DFT results

Calculations on the Ru(CH2CHCHCH2)(CO)2* fragmentation step giving Ru(CO)2* + CH2CHCHCH2* on an Ru(0001) slab with harmonic transition-state theory on rev-vdW-DF2 (remark: this method missed its lab check on barriers; the saddle has no imaginary mode on a rigid slab) yield a log10 of the forward rate constant in s⁻¹ (200 °C) of 10.4, a log10 of the forward rate constant in s⁻¹ (300 °C) of 10.8, a log10 of the forward rate constant in s⁻¹ (400 °C) of 11.1 and a log10 of the backward rate constant in s⁻¹ (300 °C, per site at unit coverages) of 7.6.
With harmonic transition-state theory on optB88-vdW//rev-vdW-DF2, we obtain for the reaction MoO2Cl2* + BH2* → MoO2Cl* + BH2Cl* on Mo(110) (remark: the same calculation in rev-vdW-DF2 missed its lab check on barriers; no saddle was found on the path) a log10 of the forward rate constant in s⁻¹ (200 °C, per site at unit coverages) of 1.3, a log10 of the forward rate constant in s⁻¹ (300 °C, per site at unit coverages) of 3.4, a log10 of the forward rate constant in s⁻¹ (400 °C, per site at unit coverages) of 4.8 and a log10 of the backward rate constant in s⁻¹ (300 °C, per site at unit coverages) of 8.6.
Calculations on the dissociation of adsorbed RhF into adsorbed Rh and F on Rh(111) with 23.8 preadsorbed B atoms per nm² (1.01 nm² cell) with harmonic transition-state theory on RPBE//rev-vdW-DF2 (remark: the surface itself rearranges; a bond is so stretched that an adsorbate may be little more than its pieces; the layer rearranges into a lower form than its reference; the layer has a lower arrangement that the search missed; the saddle has no imaginary mode on a rigid slab; counts from the reactant's rearranged layer) yield a log10 of the forward rate constant in s⁻¹ (200 °C) of 11.8, a log10 of the forward rate constant in s⁻¹ (300 °C) of 11.9 and a log10 of the forward rate constant in s⁻¹ (400 °C) of 12.0.
Calculations on the reaction SiHN(CH3)2* → N(CH3)2* + SiH* on Ni-terminated δ-Ni2Si(100) (axes b < a < c) with harmonic transition-state theory on optB88-vdW//rev-vdW-DF2 (remark: the same calculation in rev-vdW-DF2 missed its lab check on barriers) yield a log10 of the forward rate constant in s⁻¹ (200 °C) of 1.2, a log10 of the forward rate constant in s⁻¹ (300 °C) of 3.2, a log10 of the forward rate constant in s⁻¹ (400 °C) of 4.6 and a log10 of the backward rate constant in s⁻¹ (300 °C, per site at unit coverages) of 6.9.
With harmonic transition-state theory on RPBE//rev-vdW-DF2, we obtain for the decomposition of surface-bound IrF3 to surface-bound IrF2 and fluorine adatom on Ir(111) a log10 of the forward rate constant in s⁻¹ (200 °C) of 9.0, a log10 of the forward rate constant in s⁻¹ (300 °C) of 9.8, a log10 of the forward rate constant in s⁻¹ (400 °C) of 10.3 and a log10 of the backward rate constant in s⁻¹ (300 °C, per site at unit coverages) of 8.6.
Calculations on SiHF2(ads) → SiHF(ads) + F(ads) on Si-terminated tetragonal MoSi2(112) with harmonic transition-state theory on r²SCAN+rVV10//rev-vdW-DF2 (remark: the same calculation in rev-vdW-DF2 missed its lab check on barriers; the saddle is mainly another motion than the bond's breaking) yield a log10 of the forward rate constant in s⁻¹ (200 °C) of 8.0, a log10 of the forward rate constant in s⁻¹ (300 °C) of 8.7, a log10 of the forward rate constant in s⁻¹ (400 °C) of 9.2 and a log10 of the backward rate constant in s⁻¹ (300 °C, per site at unit coverages) of 6.5.
Calculations on the reaction CN* → C* + N* on Si-terminated C49-TiSi2(021) (axes a < c < b) with harmonic transition-state theory on RPBE//rev-vdW-DF2 yield a log10 of the forward rate constant in s⁻¹ (200 °C) of 6.1, a log10 of the forward rate constant in s⁻¹ (300 °C) of 7.3, a log10 of the forward rate constant in s⁻¹ (400 °C) of 8.2 and a log10 of the backward rate constant in s⁻¹ (300 °C, per site at unit coverages) of -3.2.